{"formula": "rhombohedral In3Pb4", "sg": "R-3m", "xc": "linear response in PBEsol", "total EPC strength": 1.02}
{"formula": "hexagonal WCoP2", "sg": "P6_3/mmc", "xc": "linear response in PBEsol", "total EPC strength": 0.44}